Calculated properties

V_O defect in the interface region of a-La₂O₃ on a-HfO₂ (interface 1, depth 3.2 Å into a-HfO₂, 4 hafnium neighbors) was studied in DFT-r2SCAN (remark: one site in one model; a metastable level in HSE06; the same calculation in HSE06 missed its lab check), where its transition level above valence band of amorphous La2O3 (+1/0) equals 2.71 eV.